Calculated properties

CuNi4O8 in R-3m, element: Li
functional: r²SCAN
V_avg for Li intercalation: 3.72 V
interstitial lithium storage capacity: 62 mAh/g

FeCrVO7 in P1, element: Li
functional: r2SCAN+U
V_avg for Li intercalation: 3.75 V
interstitial lithium storage capacity: 97 mAh/g

CdFeF6 in #2, element: Li
functional: r2SCAN+U
V_avg for Li intercalation: 6.28 V
interstitial lithium storage capacity: 93 mAh/g

MnO2 in Pnnm, element: Li
functional: r2SCAN+U
V_avg for Li intercalation: 3.43 V
interstitial lithium storage capacity: 100 mAh/g